{"formula": "SrCaSn", "sg": "Pnma", "case": "temperature: 300, doping: 18", "xc": "scattering in proportion to the density of states in r2SCAN with spin-orbit coupling", "Seebeck coefficient at 300 K and an electron concentration of 10¹⁸ cm⁻³ with a scattering rate proportional to the density of states [μV K⁻¹]": -314, "Seebeck coefficient at 300 K and a hole concentration of 10¹⁸ cm⁻³ with a scattering rate proportional to the density of states [μV K⁻¹]": 415}